DFT results

Crystal, Method, "Ground-state spin multiplicity, M = 2S + 1"
gaseous NI, ωB97M-V//PBE0-D3(BJ), 3